## Ti3AuAl2 in P4/mmm
EAM (force field) results
isotropic shear modulus μ (Hill approximation): 20.64 GPa
E_Hill: 56.06 GPa
c11: 125.4 GPa
c12: 35.31 GPa
c13: 52.65 GPa
c33: 73.54 GPa

## RbWF6 in R-3
PET-OMat-S (machine-learned potential) results
isotropic shear modulus μ (Hill approximation): 6.47 GPa
E_Hill: 16.98 GPa
c11: 29.62 GPa
c12: 12.87 GPa
c13: 6.89 GPa
c33: 25.10 GPa

## Ga2AlP2As in I-4m2
GFN1-xTB (tight binding) results
isotropic shear modulus μ (Hill approximation): 34.70 GPa
E_Hill: 88.38 GPa
c11: 118.6 GPa
c12: 29.41 GPa
c13: 48.72 GPa
c33: 94.53 GPa

## Cs4HgP2 in R-3m
PET-OMAD-S (machine-learned potential) results
isotropic shear modulus μ (Hill approximation): 6.23 GPa
E_Hill: 16.38 GPa
c11: 23.33 GPa
c12: 10.36 GPa
c13: 8.02 GPa
c33: 34.72 GPa

## GdTeCl in P4/nmm
GGA-PBEsol results
isotropic shear modulus μ (Hill approximation): 33.59 GPa
E_Hill: 86.17 GPa
c11: 96.39 GPa
c12: 57.02 GPa
c13: 40.76 GPa
c33: 126.0 GPa

## LiCa2AgI6 in R3
PET-MAD-S 1.6 (machine-learned potential) results
isotropic shear modulus μ (Hill approximation): 8.97 GPa
E_Hill: 23.67 GPa
c11: 32.62 GPa
c12: 15.62 GPa
c13: 16.19 GPa
c33: 34.61 GPa

## MnCr2Te4 in P-1
r²SCAN results
isotropic shear modulus μ (Hill approximation): 26.57 GPa
E_Hill: 66.84 GPa
highest Γ-point phonon frequency of the simulation cell: 234.2 cm^-1
largest atomic spin magnetic moment: 4.403 μB
Poisson's ratio νH in the Hill approximation: 0.258
longitudinal wave velocity of the polycrystalline aggregate: 3.619 km s⁻¹

## V3Cr in P4/mmm
SevenNet-l3i5 (machine-learned potential) results
isotropic shear modulus μ (Hill approximation): 51.28 GPa
E_Hill: 142.0 GPa
c11: 303.3 GPa
c12: 166.4 GPa
c13: 156.0 GPa
c33: 281.0 GPa

## PdPt4Ag4 in I4/mmm
MACE-MPA-0 (machine-learned potential) results
isotropic shear modulus μ (Hill approximation): 44.64 GPa
E_Hill: 121.3 GPa
c11: 219.3 GPa
c12: 90.74 GPa
c13: 124.2 GPa
c33: 178.0 GPa

## LaAgZnAl2 in I-4m2
PET-MAD-S 1.6 (machine-learned potential) results
isotropic shear modulus μ (Hill approximation): 34.38 GPa
E_Hill: 89.69 GPa
c11: 127.2 GPa
c12: 34.62 GPa
c13: 64.79 GPa
c33: 105.0 GPa

## CaAsH in P21/m
GGA-PBEsol results
isotropic shear modulus μ (Hill approximation): 25.43 GPa
E_Hill: 63.58 GPa
Poisson's ratio νH in the Hill approximation: 0.250
longitudinal wave velocity of the polycrystalline aggregate: 4.666 km s⁻¹
transverse sound velocity vt of the polycrystalline aggregate: 2.693 km s⁻¹
Debye temperature from elastic constants: 337.7 K

## PdPt5Cu2 in I4/mmm
GGA-PBEsol results
isotropic shear modulus μ (Hill approximation): 83.37 GPa
E_Hill: 225.1 GPa
highest Γ-point phonon frequency of the simulation cell: 243.3 cm^-1
E_mix (ref. Pd3Cu and Pt3Cu, both Pm-3m): -4.640 meV/atom
Poisson's ratio νH in the Hill approximation: 0.350
longitudinal wave velocity of the polycrystalline aggregate: 4.508 km s⁻¹

## MgMn2P2 in P-3m1
HSEsol results
remark: doubtful
isotropic shear modulus μ (Hill approximation): 29.26 GPa
E_Hill: 77.08 GPa
c11: 120.7 GPa
c12: 62.59 GPa
c13: 40.04 GPa
c33: 110.7 GPa

## In2GaP2Sb in Cm
GGA-PBEsol results
isotropic shear modulus μ (Hill approximation): 31.21 GPa
E_Hill: 79.88 GPa
Poisson's ratio νH in the Hill approximation: 0.280
empirical-model Hv: 4.713 GPa
longitudinal wave velocity of the polycrystalline aggregate: 4.469 km s⁻¹
transverse sound velocity vt of the polycrystalline aggregate: 2.471 km s⁻¹

## CuAgSn in P4/nmm
PET-OMat-S (machine-learned potential) results
isotropic shear modulus μ (Hill approximation): 11.73 GPa
E_Hill: 33.25 GPa
c11: 104.0 GPa
c12: 43.75 GPa
c13: 51.35 GPa
c33: 106.6 GPa

## BaMgGe in Pnma
GGA-PBEsol results
isotropic shear modulus μ (Hill approximation): 23.35 GPa
E_Hill: 57.61 GPa
Poisson's ratio νH in the Hill approximation: 0.234
longitudinal wave velocity of the polycrystalline aggregate: 3.758 km s⁻¹
transverse sound velocity vt of the polycrystalline aggregate: 2.215 km s⁻¹
Debye temperature from elastic constants: 242.8 K